Simulation summary

1. polar orthorhombic (Pca21) Hf0.5Zr0.5O2 with Y on 6.25% of the cation sites and Ta on 6.25% of the cation sites, (001) film at -2% biaxial strain, one quasi-random Hf14Zr14Y2Ta2O64 cell, uniform polarization reversal with oxygen crossing the cation planes, through Pbcm: PBEsol (remark: the same calculation in r2SCAN+rVV10 missed its lab check; real films switch at far lower fields) intrinsic coercive field for forward switching, from the steepest slope of the energy path 19.3 MV/cm, homogeneous-switching coercive field from the path's steepest slope, backward 19.7 MV/cm
2. Sr-substituted polar orthorhombic HfO₂ with Sr on 6.25% of cation sites and 3.12% of the O sites vacant to compensate it, film orientation (001), biaxial strain 0%, one Hf₃₀Sr₂O₆₂ SQS, switching path: uniform, via tetragonal: r2SCAN+rVV10 (remark: this method missed its lab check; the tetragonal structure is distorted; real films switch at far lower fields) intrinsic coercive field for forward switching, from the steepest slope of the energy path 13.9 MV/cm, homogeneous-switching coercive field from the path's steepest slope, backward 5.6 MV/cm